First-principles data

Calculations on HCOOH adsorbed on the MeCp-precovered Ir(211) surface (1.6 MeCp/nm²) (1.82 nm² cell) with rev-vdW-DF2 yield a shortest bond from adsorbate O to surface Ir of 2.15 Å, a longest O-C bond length within the adsorbate of 1.30 Å, a C-H bond length within the adsorbate of 1.10 Å and a O-H bond length within the adsorbate of 1.03 Å.